Calculated properties

ZrTa7Al4C4 (space group Cm) by HSE06 (remark: doubtful: it includes the strain energy of another functional's geometry) -> energy of mixing ΔE_mix (reference states: Ta₂AlC and Zr₂AlC, both in space group P63/mmc) -8.069 meV per atom